Crystal & Space group & System & Theory & Remark & Result \\
\hline
AlMe2(OiPr) adsorbed on amorphous HfO2 with 6.7 OH per nm² & - & associative (non-dissociative) adsorption at 0.84 nm⁻² & r2SCAN+rVV10 & one small patch, and a learned potential made the glass & total Bader charge summed over the adsorbate atoms, net of nuclear charge 0.06 e; change in vacuum level on adsorption 0.16 eV \\
bare Ru(0001) & - & reaction SiH3(NiPr2) → SiH2(NiPr2)* + H* (SiH3(NiPr2) = (diisopropylamino)silane) at a full inhibitor layer of butanethiol (bound by BuSH → C4H9S* + ½ H2; 5.7 per nm²), less one molecule per cell,, 1.57 nm² cell & r2SCAN+rVV10 & not checked against measurements; other bonds change too & ΔE$_r$ for forming the adsorbed products from the non-interacting reactants -1.48 eV \\
InGaZnO4 & P2/m & Zn on Ga's site next to Zn on Ga's site, Ga and Zn ordered in rows, charge -1, spin 1/2, about Cs symmetry, nucleus: Ga with 5 O at 1.88 to 2.03 Å, 4.0 Å from the atom with the most spin, mean of 2 alike & r2SCAN on HSE06 geometries & the isotropic part lacks core polarization; in a test radical the isotropic part was over 25% off the all-electron value & ⁶⁹Ga isotropic hyperfine coupling -8.62 MHz; axial hyperfine coupling constant b of ⁶⁹Ga (with A∥ = a + 2b) 0.55 MHz \\
the reactant complex of the gas-phase protolysis Ga(C2H5)3 + HCOOH → Ga(C2H5)2(HCOO) + C2H6 & - & singlet & PW6B95-D3(BJ)//ωB97X-D3(BJ) & not checked against measurements & enthalpy minus the summed enthalpies of the isolated reactants, all at 298 K -45.9 kJ/mol \\
the Pd vacancy on Pd-terminated Fe2P-type Pd2Si(10-11) & - & ideal cut, lowest-energy termination & r²SCAN & not checked against measurements; a lower path may exist; the crystal distorts easily, so it may depend on the cell; the path runs obliquely to this direction & magnitude of the imaginary mode frequency at the saddle point for the hop along [010] 1.5 THz \\
gas-phase dissociation Si(NMe2)2(OH)⁺ → Si(NMe2)(OH) + NMe2⁺ & - & - & ωB97M-V//ωB97X-D3(BJ) & not checked against measurements; a ground state's spin is unsure; the ion is taken intact, though it has a lower isomer & dissociation energy D_0 5.24 eV \\
Ni(C$_5$H$_5$)$_2$ in the solid state & - & disordered molecular crystal modeled as ordered, space group P21/c, 2 formula units in the primitive cell & rev-vdW-DF2 & this method missed its lab check on differences between like compounds; probably too high, as the crystal has no thermal expansion or disorder & molar entropy of sublimation at T = 298 K and p = 1 bar 180 J/(mol K) \\
bare Mo(110) & - & MoO2Cl2 adsorbed on a full inhibitor layer of trimethoxy(propyl)silane (bound by Si(nPr)(OMe)3 → SiC5H13O2* + CH2O* + ½ H2; 2.0 per nm²), 1.54 nm² cell, gas at 10 Pa & transition-state theory on optB88-vdW//r2SCAN+rVV10 & not checked against measurements; it binds more strongly between the inhibitors; the adsorbed precursor is ionized, so this holds only at about one per cell; with estimated vibrations & log10 θ$_{eq}$ of the intact molecule at 400 °C, neglecting reactions -4.5 \\
diamond-cubic Ge & Fd-3m & P on Ge's site & DD-RSH-CAM & this method missed its lab check & highest stable defect charge state 1 e; lowest stable defect charge state 0.00 e \\
4H-SiC & P6$_3$mc, #186 & hydrogen interstitial (H$_{i}$), 4H polytype, charge 0, spin 1/2, about C3v symmetry, nucleus: Si with 4 C at 1.88 to 1.89 Å, 2.48 Å from the atom with the most spin, mean of 3 alike & r2SCAN on HSE06 geometries & this charge is never the stable one; the isotropic part lacks core polarization & Fermi-contact hyperfine coupling a for silicon-29 -15.5 MHz; anisotropic HF interaction constant b for ²⁹Si (defined by A∥ = a + 2b) -1.34 MHz \\
Si0.5Ge0.5(100)-(2×1), with one Cl on each dimer atom & - & etch step (*Si)GeCl3 → *SiCl + GeCl2(g) (GeCl2 leaving; once the site has reacted with 2 HCl), at the Ge that starts bonded to Cl at 2.15, Cl at 2.16, Cl at 2.16 and Si at 2.45 Å, whose 2.16 Å bond breaks, whose 2.45 Å bond breaks, 1.22 nm² cell & r2SCAN+rVV10 & includes the strain of a crowded layer; one random arrangement of the alloy & Si-Cl distance at the transition state (a bond that the reaction forms) 2.29 Å; scissile Ge–Cl bond length in the transition structure 2.66 angstrom; scissile Ge–Si bond length in the transition structure 2.66 angstrom \\
gas-phase dissociative ionization e⁻ + Ge(OH)(Me-amd) → Ge(OH) + Me-amd⁺ (rearranged) + 2 e⁻ & - & Me-amd: N,N'-dimethylacetamidinato & r2SCAN-D4//ωB97X-D3(BJ) & not checked against measurements & thermochemical threshold at 0 K 11.78 eV \\
Chevrel-phase Mo$_3$Se$_4$ & - & relaxed using the r2SCAN functional & LAK + Boltzmann transport with a constant mean free path & the same calculation in r2SCAN missed its lab check & 295 K Hall concentration (unsigned, from the mean Hall coefficient) 0.360 ×10²² cm⁻³; μ$_H$/λ at 295 K (mean free path λ in nm) 2.20 cm²/Vs \\
NiAl & Pm$\bar{3}$m, #221 & vacancy-mediated gold diffusion, substitutional on the Al site, paired with V_Al & optB86b-vdW on r2SCAN geometries & the same calculation in r2SCAN missed its lab check & activation energy of diffusion at a fixed vacancy concentration 2.10 eV \\
TiN(001)/a-SiO$_2$/TiN(001) stack with 1.7 extra O atoms per nm² & - & O atom (bonded to 2 Si at 1.60 to 1.63 Å with an angle of 135°; 3.6 Å into the amorphous SiO2 from the electrode's outer plane) in a stack & PBEsol ΔSCF on r2SCAN geometries & atoms' shifts narrowly missed their lab check; one small model of the interface; the oxide's binding energies are probably too high & O 1s binding energy relative to the Fermi level, calibrated to one measured line 532.86 eV \\
Ta$_2$C & P$\bar{3}$m1, #164 & aluminum substituting for tantalum (Al$_{Ta}$) & r²SCAN & not checked against measurements & dissolution energy of Al with elemental bulk Al and Ta as reference states 1.72 eV \\